Computed values

r2SCAN+U+rVV10 run on MnBr2 [Pnnm, orthorhombic] finished: m_e* = 0.75 mₑ
DFT-r2SCAN run on vacancy-ordered double perovskite Rb2TiBr6 finished: mean atomic volume = 32.7 Å³/atom
DFT-r2SCAN run on trigonal Y2O2S finished: mean atomic volume = 16.4 Å³/atom
DFT-HSE06 run on NH4Br [P-43m] finished: calculated band gap = 5.44 eV
r2SCAN+rVV10 run on CaGeP2S6 [P2_1, monoclinic] finished: formation energy per atom = -0.76 eV atom⁻¹
r2SCAN+rVV10 run on Hf2GeSiTe2 [P-4m2, tetragonal] finished: mass per unit volume = 8.77 g/cm^3, signed distance to the hull of all other phases (positive above) = 4 meV/atom, crystal binding energy relative to isolated atoms = 5.33 eV atom⁻¹, density of states at the Fermi level = 0.20 per eV per atom
DFT-PBEsol run on Heusler LuPd2In [Fm-3m], wavelength: 633, thickness: 10 finished: chroma √(a*² + b*²) = 34, flat-surface solar absorptance = 34 %, visible light transmittance of a 10 nm thick film = 57 %, hyperbolic bandwidth = 0.00 eV
r2SCAN+rVV10 run on (H3O)Ge2HBr2 [R3m, rhombohedral] finished: mean atomic volume = 17.9 Å³/atom
r2SCAN, from the optical spectrum run on Zr3InC [Pm-3m, cubic] finished: Drude plasma frequency = 3.26 eV
a learned potential, harmonic, on a structure that the potential relaxed and DFT didn't run on TaTe2 [P-3m1, trigonal] finished: MLIP-predicted lowest ω_opt(Γ) (< 0 if imaginary) = 114 cm-1, maximum phonon frequency at Γ from a machine-learned interatomic potential (no NAC) = 219 cm-1, phonon ω_min over cell-doubling q (ML potential, < 0 if imaginary) = 25 cm-1, most negative phonon frequency (MLIP, 0 if no imaginary modes) = -41 cm-1, MLIP maximum phonon frequency = 223 cm-1
DFT-r2SCAN run on BaPdIn2 [Cmcm, orthorhombic] finished: spectrally averaged (700–1350 nm) volume-normalised absorption of a small nanosphere in water = 6.9 μm² per μm³, spectrally averaged (400–700 nm) volume-normalised absorption of a small nanosphere in water = 21.9 μm² per μm³
DFT-r2SCAN run on NaIrSi [P2_13, cubic] finished: net magnetic moment μ = 0.00 Bohr magnetons per atom
r2SCAN+rVV10 run on NASICON-type NaZr2(PO4)3 finished: calculated band gap = 4.98 eV
DFT-r2SCAN run on NbZn2Ga [P4/mmm, tetragonal] finished: net magnetic moment μ = 0.00 Bohr magnetons per atom
DFT-r2SCAN run on Cs2Au2Cl5 [P-1, triclinic] finished: signed spin polarisation of the current (majority +, minority −) = 0.0 %, lowest plasma frequency ω_p along any direction = 0.02 eV, maximum plasma frequency (r2SCAN) = 3.63 eV, electron mean free path–resistivity product λρ_0 = 114.0 10⁻¹⁶ Ω m², best-axis resistivity scaling figure of merit ρ_0 × λ = 38.0 10⁻¹⁶ Ω m², root-mean-square band velocity at E_F = 10.25 10⁵ m/s
PBEsol, fully quasi-harmonic run on LaBC5 [Amm2, orthorhombic] finished: fully quasi-harmonic average linear thermal expansivity at 300 K using the PBEsol functional = 5.4 ppm/K